Calculated properties

LDA run on Hf4S3Te3Se2, sheet (remark: doubtful: it includes the strain energy of another functional's geometry) finished: mixing energy relative to isostructural Hf4S3Se5 and Hf4S3Te5 sheets = -0.220 meV per atom